Calculated properties

With HSE06 ΔSCF on r²SCAN+rVV10 geometries, we obtain for a surface Hf atom (bonded to 4 O and 2 F, and to C of the adsorbate; 1.0 Å below the adsorbate-free surface's top heavy atom) beside intact adsorbed Ru(EtCp)2 on fluorinated monoclinic HfO2(001) with 7.6 × 10¹⁴ bridging F atoms/cm² (coverage 0.95 per nm²) (remark: its lab check passed, but had no case like this; one of several forms of this termination; the surface is metastable, as it has a lower form; less sure, as electrons probably drifted into a level that the hole pulls down; less sure for a transition metal in a compound) a core-level Hf 4f7/2 binding-energy shift (relative to the substrate's own line) of 0.05 eV.